Computed values

crystal  case  method  remark  result
CCHCHCO* + O* -> CCCHCO* + OH* on Mo (110)  -  optB88-vdW//rev-vdW-DF2  not checked against measurements  reaction energy (each species adsorbed separately) 1.25 eV
2,2,6,6-tetramethyl-3,5-heptanedione (enol) adsorbed on amorphous Si3N4 with 4.3 NH2 and 4.3 NH per nm²  coverage 0.43 per nm², reacted: 1 of its O on 1 Si, 1 of its C on 1 N, inserted into a surface bond, and in the surface 1 Si-N bond opened  rev-vdW-DF2//r2SCAN+rVV10  not checked against measurements; one small patch, and a learned potential made the glass; the surface is metastable, as it has a lower form; other products may be lower  reactive adsorption energy from the gas (negative if exothermic) -0.70 eV
a-InGaZnO4 (cooling rate 3 K/ps)  O atom (bonded to 2 In and 2 Zn; 2.58 Å from the defect) at interstitial H (charge -1; as H on metal; nearest metals Zn at 1.6 Å, Zn at 1.9 Å, In at 2.5 Å, Zn at 2.7 Å and In at 2.8 Å)  r2SCAN  not checked against measurements; a learned potential made the glass; usually not the lowest form at this charge; includes a lasting rearrangement of the glass; without the cell's charged background, about 0.2 eV higher per unit of positive charge; with the core hole its sign may differ  initial-state O 1s binding-energy shift (relative to its element's mean in the defect-free film) 0.00 eV; initial-state O 1s binding-energy shift (relative to the same atom without the defect) -0.12 eV
rutile TiO2 with 1 In for Ti and 1 interstitial Li in 8 formula units  lowest arrangement found, stress-free, space group P1, the ideal rutile cell's axes a ≤ b, single domain at 0 K and fixed strain  r2SCAN+rVV10 with PBEsol's Born charges and ε∞  this method missed its lab check; functionals disagree on how polar it is; the cell is polar, so this may be a frozen ferroelectric's response; undoped rutile TiO2 comes out much too soft  lowest principal static permittivity 46.9; middle principal static permittivity 97.4; highest principal static permittivity 138
[Co(H2O)6]3+ + Cl- = [CoCl(H2O)5]2+ + H2O (aqueous)  -  DLPNO-CCSD(T)/CBS//B3LYP-D4 plus ωB97M-V/SMD solvation with no outer waters  the same calculation in ωB97M-V/SMD missed its lab check; the method's mean absolute error on like measurements is 9.5 log units; a large T1 diagnostic  log10 of the binding constant at 25 °C 19.2
clean Ru(0001)  C atom (bonded to O and 2 C, and to Ru of the surface; one of 2 alike) of intact adsorbed acetylacetone (enol), adsorption density 0.99 nm⁻²  r2SCAN ΔSCF on r2SCAN+rVV10 geometries  its lab check passed, but had no case like this  core-level C 1s binding energy (from the Fermi level, calibrated to one measured line) 285.99 eV
Si(100)-(2×1):H with one H on each dimer atom  etch step (*Ge)2(*SiH)SiH + H2O2(g) → (*Ge)2SiH(OH) + *SiH(OH) (H2O2 breaking the Si-Si dimer bond; Ge in place of two of the site's Si neighbours), lateral cell area of 1.18 nm²  HSE06-D3(BJ)//r2SCAN+rVV10  not checked against measurements; other bonds change too  reaction energy (from the separated reactants to the product) -4.92 eV
sinoite (N2OSi2)  Ba on the Si site  r2SCAN  the spin is unsure  unpaired electrons (charge 0) 2; unpaired electrons (charge -1) 1; unpaired electrons (charge -2) 0.0; local moment on the Ba atom (charge 0, in its PAW sphere) 0.00 μB; local moment on the Ba atom (charge -1, in its PAW sphere) 0.00 μB
*TaCl5 + *AlI2 → *TaCl4 + *AlClI2 on Al-terminated Al3Ta(110)  -  RPBE//rev-vdW-DF2  this method puts whole depositions too far uphill; the program warned about an electronic state  reaction energy (each species adsorbed separately) -1.24 eV
SnH3(NH2) → SnH3 + NH2 (gas phase)  -  CCSD(T)//ωB97X-D3(BJ)  not checked against measurements  bond dissociation energy at 0 K 3.16 eV
gaseous CH3CHF2⁺  doublet, cation of: 1,1-difluoroethane  ωB97X-D3(BJ)  -  shortest C-H bond length 1.088 Å; longest C-H bond length 1.104 Å; C-C distance 1.862 Å; C-F bond length 1.282 Å
single Ag atom adsorbed on Al(111)  -  PBEsol  the same calculation in r2SCAN+rVV10 missed its lab check on metal adatoms  adsorption energy from the free atom (negative if bound) -2.504 eV